DFT results

Y<sub>2</sub>S<sub>2</sub>Te (Immm, orthorhombic) / DFT (PBEsol) / V/N: 29.2 Å³ per atom
TaNbCN (Imm2, orthorhombic) / MACE-MPA-0 (machine-learned potential) / V/N: 11.3 Å³ per atom